| formula | space group | case | theory | remark | maximum zone-center phonon frequency (no LO-TO splitting) [cm⁻¹] |
|---|---|---|---|---|---|
| La2CF2 | P-3m1 | - | rVV10 | without LO-TO splitting | 452 |
| MgPbSeS | I4₁md | constrained to the MgCdSeS lattice | DFT-r2SCAN | without LO-TO splitting | 327 |
| ordered Ga₀.₆Al₀.₄N | I-4m2 | at 6 GPa | DFT-PBEsol | without LO-TO splitting | 803 |
| WPt₂Ni | I4/mmm | - | DFT-r2SCAN | without LO-TO splitting | 211 |
| RaSrSTe | R3m | under uniaxial strain of +3% in the [0001] direction | DFT-PBEsol | without LO-TO splitting | 176 |
| Mg6IrRh2Cu3 | C2/m | at 12 GPa | DFT-PBEsol | without LO-TO splitting | 391 |
| TaCu3 | Pm-3m | - | EAM (force field) | without LO-TO splitting | 273 |
| TeP2O6F2 | P-3 | -0.5% biaxial strain in the (0001) plane | HSE06+D3 | without LO-TO splitting | 1090 |
| C₆N₄ | P2₁/c | at 1.5 GPa | rVV10 | without LO-TO splitting | 2260 |
| Ruddlesden-Popper Ba₂SnO₄ | I4/mmm | [001], [100] shear strain component = +1.5% | DFT-PBEsol | without LO-TO splitting | 601 |
| Fe3Ge | Fm-3m | - | MACE-MPA-0 (machine-learned potential) | without LO-TO splitting | 244 |
| PdPbF6 | R-3 | - | PET-MAD-S 1.6+D3(BJ) (machine-learned potential) | without LO-TO splitting | 561 |